First-principles data

Formula; Case; Method; Remark; Passivation reaction energy (negative if exothermic) exchanging atoms with orthorhombic S8 and H2 molecules (Fermi level at mid-gap of Al0.25Ga0.75N) [eV]; Passivation ΔE (exothermic negative) for reaction with H2S giving off 1/2 H2, Fermi level at gap center of Al0.25Ga0.75N [eV]
near-interface Ga dangling bond (N3 backbonds) + SH, SiO2 on polar Al0.25Ga0.75N; 0.6 Å into the Al0.25Ga0.75N from interface 1, the metal face, (0001), of Al0.25Ga0.75N against SiO2; r²SCAN; "one site in one model; the site was built around H, so may be tight; a lower structure may be missing; the passivant also bonds to other atoms; a nearby site is lower; a lower state of another sort isn't counted; its depth differs with its charge; not checked against measurements"; -0.26; 0.02